PdMn (Pm-3m), on the lattice of NiMn
functional: r2SCAN
N(E) within ~0.2 eV of E<sub>F</sub>: 0.464 states/eV per atom
Fermi velocity averaged over the Fermi surface: 6.675 10⁵ m/s
spin polarisation near the Fermi level: -43.67 %
maximum local spin moment: 3.808 Bohr magnetons
measured: unstrained PdMn (CuAuI type, P4/mmm): ordered moment = 4.4 μB (for Mn, 298 K, neutron diffraction)

MoN<sub>3</sub>TaW (R3, #146), (0001) in-plane biaxial strain of +4.5%, no out-of-plane cell relaxation
functional: PBEsol
remark: doubtful: the average over energy may be far from the value at the Fermi level itself, and can even change the other way
N(E) within ~0.2 eV of E<sub>F</sub>: 0.546 states/eV per atom

NbWSe2Te2 (P3m1)
functional: LDA
N(E) within ~0.2 eV of E<sub>F</sub>: 0.584 states/eV per atom

ordered Zn<sub>0.5</sub>Hg<sub>0.5</sub>S (R-3m, #166)
functional: PBEsol
N(E) within ~0.2 eV of E<sub>F</sub>: 0.308 states/eV per atom
Fermi velocity averaged over the Fermi surface: 4.602 10⁵ m/s

CrWN2 (P-3m1), +2% uniaxial strain along [0001], other dimensions held
functional: revTPSS
remark: doubtful
N(E) within ~0.2 eV of E<sub>F</sub>: 0.659 states/eV per atom
Fermi velocity averaged over the Fermi surface: 4.543 10⁵ m/s

NiPd<sub>2</sub>PtSi<sub>4</sub> (Pm, #6), ε<sub>biax</sub> = -2.4% in the (001) plane
functional: WC
N(E) within ~0.2 eV of E<sub>F</sub>: 0.306 states/eV per atom

1T-PtSe2 (P-3m1), -0.75% biaxial strain in the (0001) plane
functional: LDA
N(E) within ~0.2 eV of E<sub>F</sub>: 0.248 states/eV per atom
Fermi velocity averaged over the Fermi surface: 4.890 10⁵ m/s
strain energy per atom: 1.601 meV atom⁻¹
mean in-plane stress σ<sub>∥</sub> (positive = tensile): -1.626 GPa

BiLaO<sub>6</sub>Ru<sub>2</sub> (R32, #155), under an applied pressure of 7.5 GPa
functional: PBEsol
N(E) within ~0.2 eV of E<sub>F</sub>: 0.551 states/eV per atom
spin polarisation near the Fermi level: -55.26 %
maximum local spin moment: 0.724 Bohr magnetons

Se<sub>2</sub>TeZn<sub>3</sub> (P-3m1, #164)
functional: PBE
N(E) within ~0.2 eV of E<sub>F</sub>: 0.257 states/eV per atom

Se<sub>4</sub>WZr (P-6m2, #187), in the WMoSe<sub>4</sub> lattice
functional: optB88-vdW
N(E) within ~0.2 eV of E<sub>F</sub>: 0.294 states/eV per atom

IrLi<sub>2</sub>O<sub>6</sub>Os (R-3, #148)
functional: RPBE
N(E) within ~0.2 eV of E<sub>F</sub>: 0.441 states/eV per atom

Au<sub>2</sub>GeP<sub>2</sub> (Cmcm, #63)
functional: r2SCAN
remark: doubtful
N(E) within ~0.2 eV of E<sub>F</sub>: 0.280 states/eV per atom

HfReS<sub>2</sub>Se<sub>2</sub> (P-6m2, #187)
functional: rev-vdW-DF2
N(E) within ~0.2 eV of E<sub>F</sub>: 0.423 states/eV per atom

CuIr (Cmmm, #65)
functional: PBEsol
N(E) within ~0.2 eV of E<sub>F</sub>: 1.060 states/eV per atom
Fermi velocity averaged over the Fermi surface: 3.852 10⁵ m/s

AsBrCoMn (P3m1, #156), under an applied pressure of 4 GPa
functional: PW91
N(E) within ~0.2 eV of E<sub>F</sub>: 0.660 states/eV per atom
Fermi velocity averaged over the Fermi surface: 2.315 10⁵ m/s
spin polarisation near the Fermi level: -23.22 %
maximum local spin moment: 2.774 Bohr magnetons

Hf2CSi (Pmmn), at 3 GPa
functional: optB88-vdW
N(E) within ~0.2 eV of E<sub>F</sub>: 0.225 states/eV per atom

rock-salt indium(III) nitride (Fm-3m, #225)
functional: PBE
N(E) within ~0.2 eV of E<sub>F</sub>: 0.025 states/eV per atom
G<sub>VRH</sub>: 92.42 GPa
aggregate Young's modulus Y (VRH): 229.7 GPa
elastic stiffness constant C<sub>11</sub>: 237.6 GPa
elastic stiffness constant C<sub>12</sub>: 104.7 GPa
elastic stiffness constant C<sub>44</sub>: 115.3 GPa

Ru<sub>2</sub>TaTi (P4/mmm, #123), (110) in-plane biaxial strain of +2%, no out-of-plane cell relaxation
functional: optB88-vdW
N(E) within ~0.2 eV of E<sub>F</sub>: 0.826 states/eV per atom
Fermi velocity averaged over the Fermi surface: 3.423 10⁵ m/s

VSnS4 (P3m1), on the lattice of VSnSe4
functional: r2SCAN
N(E) within ~0.2 eV of E<sub>F</sub>: 0.497 states/eV per atom
spin polarisation near the Fermi level: 97.98 %
maximum local spin moment: 1.340 Bohr magnetons

TaNbRu2 (Pmmm)
functional: PBE
N(E) within ~0.2 eV of E<sub>F</sub>: 1.106 states/eV per atom
Fermi velocity averaged over the Fermi surface: 4.021 10⁵ m/s

orthorhombic nickel germanide (Pnma, #62), -1.6% [100] uniaxial strain
functional: r2SCAN
N(E) within ~0.2 eV of E<sub>F</sub>: 0.305 states/eV per atom
strain energy per atom: 1.931 meV atom⁻¹
uniaxial tensile stress (negative in compression): -2.619 GPa

ordered Zr<sub>0.5</sub>Ti<sub>0.5</sub>SSe, 2D slab, +1% uniaxial strain along the shortest lattice vector
functional: PBEsol
remark: doubtful
N(E) within ~0.2 eV of E<sub>F</sub>: 0.117 states/eV per atom

Al<sub>3</sub>CoCu (I4mm, #107)
functional: PBEsol
N(E) within ~0.2 eV of E<sub>F</sub>: 0.383 states/eV per atom

CuZr (Pm-3m)
functional: PBEsol
N(E) within ~0.2 eV of E<sub>F</sub>: 1.348 states/eV per atom
Fermi velocity averaged over the Fermi surface: 3.058 10⁵ m/s